First-principles data

Compound, Symmetry, System, Method, Density of states within about 0.4 eV of the Fermi level [states/eV per atom]
As1 Hg2 I1, "R3m, No. 160", -, r²SCAN, 0.081
Al8 Pd4 Th1, "C2/m, No. 12", "neutral Th_{Pd} center, calculated in a cell of 26 atoms", PBEsol, 0.390